Compound  Space group  Case  Theory  Remark  Result  experiment
BeH$_4$Na$_2$  No. 70  -  BSE on r2SCAN  -  X-ray linear dichroism (XLD) at the beryllium K edge 7 Mb; BSE depth of the lowest-energy Be K-edge XAS peak below the CBM 1.9 eV  -
BiPt$_2$Sb  No. 187  -  r2SCAN, for the best-conducting or the mean polarisation  -  energy of the lowest-lying plasmon mode for the most conducting or the mean polarization 15.07 eV  -
LiPd$_2$Ta  No. 139  -  PBEsol  -  V/N 14.5 Å³ per atom  -
CaClF$_3$Pb  No. 129  -  DD-r2SCANH with spin-orbit coupling  -  theoretical band gap 5.84 eV  -
cesium trichlorostannate  No. 63  -  r2SCAN+rVV10  -  formation enthalpy -1.68 eV atom⁻¹  -
Na7SbS6  R3  -  r²SCAN  -  crystal density 2.27 g/cm³; E$_{compound}$ − E$_{competing}$ phases 47 meV/atom; cohesive energy 3.03 eV atom⁻¹  -
dolomite (calcium magnesium dicarbonate)  -  gap: HSE06, wavelength: 589, thickness: 500  r2SCAN with spin-orbit coupling, by independent particles and with the shift to HSE06's gap, where absorption reaches 1 per μm  by direct transitions alone, 0.47 eV above the indirect gap  optical absorption edge (taken at α = 1 μm⁻¹, SOC included) 7.68 eV  -
CaBiH  P4/nmm  -  r²SCAN  -  formation enthalpy -0.53 eV atom⁻¹  -
As$_2$Ni$_2$Tb  No. 139  -  r²SCAN  4f moments left out  net magnetization 0.00 μB per atom  -
La2(CN2)NBr  Cmmm  -  r²SCAN  -  theoretical band gap 2.02 eV  -
F$_6$Li$_2$Pd  No. 162  -  r2SCAN+rVV10  -  crystal density 4.32 g/cm³; E$_{compound}$ − E$_{competing}$ phases 14 meV/atom; cohesive energy 3.75 eV atom⁻¹  F6Li2Pd (Na2SnF6 type, P42/mnm): density = 4 g/cm³ (pycnometry)
Dy$_2$OS$_2$  No. 14  temperature: 300, grain: 5  Boltzmann equation in r2SCAN  -  directionally averaged lattice thermal conductivity κ$_L$ at 300 K from the r2SCAN phonon BTE 3.75 W/m-K; lowest principal lattice thermal conductivity at 300 K from the phonon Boltzmann equation with r2SCAN force constants 3.17 W/m-K; max/min LTC anisotropy at 300 K (DFT-r2SCAN + BTE) 1.36; average phonon linewidth-to-frequency ratio at 300 K from the Boltzmann transport equation with r2SCAN 1.5 %; r2SCAN BTE coherent share of κ$_{lat}$ at 300 K 6 %; orientationally averaged lattice thermal conductivity κ$_{lat}$ for 5 nm grains at 300 K from the Boltzmann transport equation with r2SCAN 0.98 W/m-K  -